[r²SCAN with semicore states] amorphous InGaZnO4 of low density (4.75 g/cm³), O atom (bonded to 1 In and 2 Ga at 1.87 to 2.05 Å), defect-free, quenched sample 6 (remark: such values missed their lab check; a learned potential made the glass): ¹⁷O quadrupole coupling C_Q (eQV_zz/h) = 6.73 MHz
[transition-state theory on HSE06-D3(BJ)//r²SCAN+rVV10 with a ωB97M-V cluster correction] α-cristobalite SiO2(101) with 4.9 single silanols per nm², etch step (*CH2)SiF2(CH3) + HCl(g) → *CH3 + SiClF2(CH3)(g) (HCl breaking the last Si-C back bond), 1.63 nm² cell (remark: r2SCAN+rVV10 missed its lab check on barriers): log10 of the elementary-step rate per free surface site in s⁻¹ from the gas at p = 1 Torr and T = 25 °C = -23.6, log10 of the elementary-step rate per free surface site in s⁻¹ from the gas at p = 1 Torr and T = 250 °C = -12.4, log10 of the elementary-step rate per free surface site in s⁻¹ from the gas at p = 1 Torr and T = 600 °C = -6.4, base-10 logarithm of the first-order rate constant in s⁻¹ for reaction of the adsorbed reactant at 25 °C = -20.7, base-10 logarithm of the first-order rate constant in s⁻¹ for reaction of the adsorbed reactant at 250 °C = -6.6, base-10 logarithm of the first-order rate constant in s⁻¹ for reaction of the adsorbed reactant at 600 °C = 0.9